DFT-r2SCAN gives Sr2Nb2O7 (010) [No. 36] (top layer O, then Sr, O and Nb) a surface formation energy of 0.5 J m-2. DFT-r2SCAN gives tetragonal Ruddlesden–Popper La4Ni3O10 (103) (top layer NiO, then O) a work function φ of 3.6 eV. r2SCAN with HSE06 band edges gives Ag vacancy in Ag5(PO4)Se [P4/nmm] (site 2c at 0.25 0.25 0.03, in the growth that favours it most) a defect formation energy at the valence band maximum (q = 0) of 1.21 eV and a defect formation energy at the valence band maximum (q = -1) of 1.27 eV. r2SCAN with HSE06 band edges predicts that Nb on Zn's site in Ba3ZnNb2O9 [P-3m1] (remark: further charges may be stable) has a number of unpaired electrons (q = +3) of 0.00 and a number of unpaired electrons (q = 0) of 3. DFT-r2SCAN predicts that the (0001) surface of Y2O2(CN2) [No. 194] (top layer O, then Y, from the bulk band edges) has an electron affinity (EA) of 1.9 eV. r2SCAN with HSE06 band edges gives a N dopant on an As site (N_As) in zincblende BAs a charge-state transition level (0/−) referenced to the VBM of 1.64 eV and a charge-state transition level (0/−) under the CBM of 0.20 eV. DFT-HSE06 predicts that a Sr dopant on an Ag site (Sr_Ag) in YAgSe2 [No. 19] has a charge-state transition level (+/0) referenced to the VBM of 2.01 eV and a charge-state transition level (+/0) under the CBM of 0.05 eV. r2SCAN with HSE06 band edges gives a Hf vacancy (V_Hf) in ferroelectric orthorhombic HfO2 a free-to-bound emission linewidth at 300 K (electron capture in charge state -3) of 0.78 eV. DFT-HSE06 gives a statistically disordered mixed crystal of Si1.111Ge1.889N4 [No. 176] a calculated band-gap energy of 4.5 eV. r2SCAN with HSE06 band edges predicts that a N vacancy (V_N) in InGaN2 [No. 122] (remark: further charges may be stable) has a charge-state transition level (3+/2+) referenced to the VBM of 0.22 eV, a charge-state transition level (3+/2+) under the CBM of 1.27 eV, a charge-state transition level (2+/+) referenced to the VBM of 0.31 eV, a charge-state transition level (2+/+) under the CBM of 1.19 eV, a charge-state transition level (+/0) referenced to the VBM of 1.49 eV and a charge-state transition level (+/0) under the CBM of 0.01 eV. r2SCAN+rVV10 predicts that a random alloy of In2.5Ga4.5Te10 [R32] has a V/N of 33 Å³ per atom. DFT-r2SCAN gives a dilute Cu dopant in MnP-type NiGe (remark: it replaces Ni; with a chemical potential of -0.53 eV for the replaced atom) a heat of solution with respect to the pure elemental solute of 0.45 eV. r2SCAN+rVV10 predicts that a self-trapped electron in BiSiTe3 [P-31m] (remark: no self-trapped carrier was found) has an energy gain of the trapped state over the delocalized state of 0.00 eV. r2SCAN+rVV10 gives Ge4Se3S (001) [No. 2] (top layer 2 Ge, then SeS) an outward relaxation of surface Ge atoms relative to the slab center of -0.04 Å. DFT-HSE06 gives a H interstitial (H_i) in Ga4SnO7 [No. 31] a charge-state transition level (+/−) referenced to the VBM of 3.22 eV and a charge-state transition level (+/−) under the CBM of 0.68 eV. DFT-r2SCAN predicts that ZrSnTe (100) [No. 129] (top layer ZrSnTe, then ZrSnTe) has a work function φ of 4.4 eV.